Computed values

1. ThBiSe (P4/nmm), Zr substituting for Th, 1 in 8: r2SCAN (remark: doubtful: the result may have an error that comes from the set-up or the analysis) ⟨dNN⟩ (dopant site, 9-fold coordination) 3.278 Å